First-principles data

DFT-r2SCAN predicts that the Mo 3d core level of MoTe2 in P21/m (reference: molybdenum, in space group 229) has an electron binding energy with the Fermi level taken as zero of 227.80 eV, a XPS binding energy shift of -0.10 eV, an initial-state contribution to the binding energy shift of 0.06 eV and a final-state relaxation component of ΔBE of -0.16 eV. DFT-r2SCAN gives the Hf 4f core level of Hf2Pt9In in P4/mmm (reference: hafnium, in space group 194) an electron binding energy with the Fermi level taken as zero of 15.13 eV, a XPS binding energy shift of 0.93 eV, an initial-state contribution to the binding energy shift of 0.48 eV and a final-state relaxation component of ΔBE of 0.44 eV.